DFT results

PBEsol+D3 run on monoclinic MgAgInGa (Cm) (remark: doubtful: it includes the strain energy of another functional's geometry) finished: E_form = -0.14 eV per atom
HSE run on Sn3Si2Ge (Imm2) finished: E_form = 0.10 eV per atom